DFT results

the gas-phase reaction As(OMe)3 + NH3 → As(NH2)(OMe)2 + MeOH was studied in PBE0-D3(BJ), where its magnitude of the transition state's imaginary frequency equals 464 cm-1, its N-H distance in the transition state (breaking bond) equals 1.411 Å, its As-O distance in the transition state (breaking bond) equals 2.157 Å, its O-H distance in the transition state (forming bond) equals 1.089 Å and its As-N distance in the transition state (forming bond) equals 2.072 Å. the gas-phase reaction Si(OMe)4 + NH3 → Si(NH2)(OMe)3 + MeOH was studied in PBE0-D3(BJ), where its magnitude of the transition state's imaginary frequency equals 1087 cm-1, its N-H distance in the transition state (breaking bond) equals 1.257 Å, its Si-O distance in the transition state (breaking bond) equals 1.976 Å, its O-H distance in the transition state (forming bond) equals 1.215 Å and its Si-N distance in the transition state (forming bond) equals 1.853 Å. the gas-phase reaction TeH(OH) → Te + H2O was studied in PBE0-D3(BJ), where its magnitude of the transition state's imaginary frequency equals 1492 cm-1, its Te-H distance in the transition state (breaking bond) equals 1.757 Å, its Te-O distance in the transition state (breaking bond) equals 2.159 Å and its O-H distance in the transition state (forming bond) equals 1.392 Å. Within PBE0-D3(BJ), the gas-phase reaction GaCl2(OtBu) → GaCl2(OH) + Me2C=CH2 is found to have a magnitude of the transition state's imaginary frequency of 1283 cm-1, a C-H distance in the transition state (breaking bond) of 1.258 Å, a O-C distance in the transition state (breaking bond) of 2.177 Å and a O-H distance in the transition state (forming bond) of 1.390 Å. the gas-phase reaction SiH3OCH3 → SiHOCH3 + H2 was studied in PBE0-D3(BJ), where its magnitude of the transition state's imaginary frequency equals 1217 cm-1, its shortest Si-H distance in the transition state (breaking bond) equals 1.514 Å, its longest Si-H distance in the transition state (breaking bond) equals 1.688 Å and its H-H distance in the transition state (forming bond) equals 1.207 Å. the gas-phase reaction Al(CH3CH(CH2)CH3)2(CH2CHCH2) → AlH(CH3CH(CH2)CH3)(CH2CHCH2) + CH3C(CH2)CH3 was studied in PBE0-D3(BJ) (remark: a bond opens before this saddle, over an unknown barrier), where its magnitude of the transition state's imaginary frequency equals 597 cm-1, its C-H distance in the transition state (breaking bond) equals 1.752 Å, its Al-C distance in the transition state (breaking bond) equals 2.112 Å and its Al-H distance in the transition state (forming bond) equals 1.665 Å. the gas-phase reaction GaMe2(nPr) → GaHMe2 + propene was studied in PBE0-D3(BJ), where its magnitude of the transition state's imaginary frequency equals 707 cm-1, its C-H distance in the transition state (breaking bond) equals 1.696 Å, its Ga-C distance in the transition state (breaking bond) equals 2.156 Å and its Ga-H distance in the transition state (forming bond) equals 1.672 Å. Within PBE0-D3(BJ), the gas-phase reaction Y(iPr-amd)3 + H2O → Y(OH)(iPr-amd)2 + HiPr-amd (iPr-amd: N,N'-diisopropylacetamidinato) is found to have a magnitude of the transition state's imaginary frequency of 130 cm-1, a O-H distance in the transition state (breaking bond) of 1.096 Å, a Y-N distance in the transition state (breaking bond) of 2.894 Å, a N-H distance in the transition state (forming bond) of 1.422 Å and a Y-O distance in the transition state (forming bond) of 2.344 Å. the gas-phase reaction BCl3 + H2S → BCl2(SH) + HCl was studied in PBE0-D3(BJ), where its magnitude of the transition state's imaginary frequency equals 778 cm-1, its S-H distance in the transition state (breaking bond) equals 1.679 Å, its B-Cl distance in the transition state (breaking bond) equals 2.161 Å, its Cl-H distance in the transition state (forming bond) equals 1.514 Å and its B-S distance in the transition state (forming bond) equals 1.947 Å. Within ωB97M-V, the gas-phase reaction NbHCl4 → NbCl3 + HCl (remark: spin-contaminated) is found to have a magnitude of the transition state's imaginary frequency of 439 cm-1, a Nb-H distance in the transition state (breaking bond) of 2.203 Å, a Nb-Cl distance in the transition state (breaking bond) of 2.653 Å and a Cl-H distance in the transition state (forming bond) of 1.344 Å. the gas-phase reaction ZrCp2Me2 + HF → ZrCp2MeF + CH4 was studied in PBE0-D3(BJ), where its magnitude of the transition state's imaginary frequency equals 167 cm-1, its F-H distance in the transition state (breaking bond) equals 1.026 Å, its Zr-C distance in the transition state (breaking bond) equals 2.407 Å, its C-H distance in the transition state (forming bond) equals 1.570 Å and its Zr-F distance in the transition state (forming bond) equals 2.634 Å. Within PBE0-D3(BJ), the gas-phase reaction WCl5 + HF → WFCl4 + HCl (remark: spin-orbit coupling is treated only roughly) is found to have a magnitude of the transition state's imaginary frequency of 678 cm-1, a F-H distance in the transition state (breaking bond) of 1.200 Å, a W-Cl distance in the transition state (breaking bond) of 2.562 Å, a Cl-H distance in the transition state (forming bond) of 1.506 Å and a W-F distance in the transition state (forming bond) of 2.054 Å.